Simulation summary

Crystal, Symmetry, System, Functional, Remark, Result
Hf2Zn3In, "Fmmm, no. 69", "neutral Hf vacancy (next to 2 Hf, 2 In and 10 Zn), 36-atom simulation cell", r²SCAN, -, mean radial displacement of the defect's first coordination shell (positive outward) 0.000 Å; maximum change in position of a host atom 0.247 Å
RuCoNi2Al4, P4/mmm, "neutral Al-on-Co antisite, 32-atom cell", r²SCAN, -, mean radial displacement of the defect's first coordination shell (positive outward) 0.086 Å; maximum change in position of a host atom 0.087 Å
MgHfFe4, F-43m, "neutral Hf vacancy, 24-atom cell", GGA-PBEsol, -, mean radial displacement of the defect's first coordination shell (positive outward) -0.023 Å; maximum change in position of a host atom 0.181 Å
double perovskite LiLa2SbO6, -, "neutral La vacancy, 40-atom simulation cell", r²SCAN, -, mean radial displacement of the defect's first coordination shell (positive outward) 0.183 Å; maximum change in position of a host atom 0.510 Å
B3N2As, "P3m1, no. 156", "neutral B on the As site (site 1 of 2), 48-atom simulation cell", r²SCAN, -, mean radial displacement of the defect's first coordination shell (positive outward) -0.216 Å; maximum change in position of a host atom 0.235 Å
Mg2GeO4, "R-3, no. 148", "neutral Mg vacancy (site 1 of 2), 42-atom simulation cell", r²SCAN, -, mean radial displacement of the defect's first coordination shell (positive outward) 0.162 Å; maximum change in position of a host atom 0.354 Å
ZrTiN2, "P-3m1, no. 164", "neutral Zr on the Ti site (site 2 of 2), 48-atom simulation cell", r²SCAN, -, mean radial displacement of the defect's first coordination shell (positive outward) 0.061 Å; maximum change in position of a host atom 0.062 Å
Ti2NbMoSe8, "Cm, no. 8", "neutral Se vacancy (site 7 of 8), 24-atom simulation cell", r²SCAN+rVV10, -, mean radial displacement of the defect's first coordination shell (positive outward) 0.224 Å; maximum change in position of a host atom 0.544 Å
Zn3In2Ge3N8, "Cmm2, no. 35", "neutral Zn on the Ge site (site 1 of 2), 32-atom simulation cell", r²SCAN, -, mean radial displacement of the defect's first coordination shell (positive outward) 0.121 Å; maximum change in position of a host atom 0.142 Å
La6PtSe5, "C2/m, no. 12", "neutral Se vacancy (site 3 of 3), 36-atom simulation cell", r²SCAN, -, mean radial displacement of the defect's first coordination shell (positive outward) 0.018 Å; maximum change in position of a host atom 0.068 Å
WMoSi2, P4mm, "neutral Mo-on-W antisite, 32-atom cell", r²SCAN, -, mean radial displacement of the defect's first coordination shell (positive outward) -0.001 Å; maximum change in position of a host atom 0.006 Å
Ti3InN2, "P63/mmc, no. 194", "neutral Ti vacancy (6-fold site), 48-atom simulation cell", r²SCAN, -, mean radial displacement of the defect's first coordination shell (positive outward) 0.073 Å; maximum change in position of a host atom 0.091 Å
CaRhGe2, "C2/m, no. 12", "neutral Ge on the Rh site, 32-atom simulation cell", r²SCAN, -, mean radial displacement of the defect's first coordination shell (positive outward) 0.159 Å; maximum change in position of a host atom 0.289 Å
LaIrSbO, "P4/nmm, no. 129", "neutral Sb on the Ir site, 32-atom simulation cell", r²SCAN, -, mean radial displacement of the defect's first coordination shell (positive outward) 0.312 Å; maximum change in position of a host atom 0.336 Å
Ti3W5, "C2/m, no. 12", "neutral W on the Ti site (next to 8 Ti and 6 W), 24-atom simulation cell", r²SCAN, doubtful: a label or description may not fit the structure that was computed, mean radial displacement of the defect's first coordination shell (positive outward) -0.015 Å
Ca3Mg2Cu2P4, "P-3m1, no. 164", "neutral Ca on the Mg site, 33-atom simulation cell", r²SCAN, -, mean radial displacement of the defect's first coordination shell (positive outward) 0.096 Å; maximum change in position of a host atom 0.138 Å